First-principles data

When orthorhombic AlGeMn (#62) (T = 300 K) is calculated with DFT-r2SCAN, the median free path (heat carriers) is 13 nm, the median speed (heat carriers) is 2.8 km/s and the median lifetime (heat carriers) is 4.6 ps.